Within r²SCAN, δ-O7Si2Y2 in #62 (at 600 K) is found to have a κ_lat of 3.1 W/(m·K), a lattice thermal conductivity without isotope scattering of 3.1 W/(m·K), a lattice thermal conductivity at a crystallite size of 100 nm of 2.5 W/(m·K), a lattice thermal diffusivity αL of 1.1 mm²/s, a constant-volume heat capacity of 2.87 MJ/(m³ K) and a heat-capacity-weighted anharmonic linewidth (% of frequency) of 3.2. Li2O3Si in #36 (at 600 K) was studied in r²SCAN, where its κ_lat equals 6.3 W/(m·K), its lattice thermal conductivity without isotope scattering equals 6.4 W/(m·K), its lattice thermal conductivity at a crystallite size of 100 nm equals 5.1 W/(m·K), its lattice thermal diffusivity αL equals 1.7 mm²/s, its constant-volume heat capacity equals 3.72 MJ/(m³ K) and its heat-capacity-weighted anharmonic linewidth (% of frequency) equals 3.5. Al3O3(PO4) in R3m (at 600 K) was studied in r²SCAN, where its κ_lat equals 6.4 W/(m·K), its lattice thermal conductivity without isotope scattering equals 6.4 W/(m·K), its lattice thermal conductivity at a crystallite size of 100 nm equals 5.0 W/(m·K), its lattice thermal diffusivity αL equals 1.8 mm²/s, its constant-volume heat capacity equals 3.50 MJ/(m³ K) and its heat-capacity-weighted anharmonic linewidth (% of frequency) equals 2.9. Ba2CoO6Sb in #139 (at 300 K) was studied in r2SCAN+U, where its κ_lat equals 5.2 W/(m·K), its lattice thermal conductivity without isotope scattering equals 5.2 W/(m·K), its lattice thermal conductivity at a crystallite size of 100 nm equals 3.8 W/(m·K), its lattice thermal diffusivity αL equals 2.0 mm²/s, its constant-volume heat capacity equals 2.56 MJ/(m³ K) and its heat-capacity-weighted anharmonic linewidth (% of frequency) equals 2.2.